crystal, system, method, remark, result
a free-standing (001) film of 6 cation layers cut from polar orthorhombic (Pca21) ZrO2, "polar axis c, 1×2 cell, with 2 × (OH⁻ added on the positive face and H⁺ added on the negative face), doped with 2 Sc for Zr and 1 O vacancy per 53 Å² cell, dopants in the outermost cation layer at the polarization's negative face", one-shot HSE06 on r2SCAN+rVV10 orbitals and geometries, not checked against measurements, "energy of solution of Sc from cubic bixbyite Sc2O3, releasing monoclinic ZrO2 -0.158 eV per Sc"
a free-standing (100) film of 6 cation layers cut from β (C2/m) Ga2O3, "indexed on a 12.2 × 3.0 × 5.8 Å cell, 2×1 cell, bare, doped with 1 Sc for Ga per 35 Å² cell, dopants in the middle layers", r2SCAN on r2SCAN+rVV10 geometries, not checked against measurements, solution energy (taking up bixbyite Sc2O3 and giving off β-Ga2O3) 0.313 eV per Sc; absolute change on doping in the vacuum-level difference between the two faces 0.16 eV